Computed values

## InGaZnO4 (amorphous), O atom (neighbours Ga at 1.84 Å (which has 4 O), Ga at 1.89 Å (5 O), In at 2.14 Å (6 O)), melt-quench model no. 7, without defects, 1 eV smearing, energy calibration from the experimental ZnO peak position
r2SCAN with half a core hole results
remark: such values missed their lab check; a learned potential made the glass
rising-edge energy at 0.25 Mb in the O K-edge absorption spectrum: 532.71 eV
E_centroid (O K-edge XAS, 528–548 eV): 538.99 eV
O K-edge XAS peak position (1st of 3 peaks): 535.5 eV
position of the 2nd of 3 oxygen K-edge absorption peaks: 538.0 eV
position of the 3rd of 3 oxygen K-edge X-ray absorption peaks: 541.4 eV